{"compound": "La2MgGeO6", "space_group": "Cc", "method": "DFT (r2SCAN)", "formation enthalpy [eV per atom]": -3.08}
{"compound": "tetragonal Co4YSi2", "space_group": "P42/mnm, no. 136", "method": "DFT (r2SCAN)", "formation enthalpy [eV per atom]": -0.42}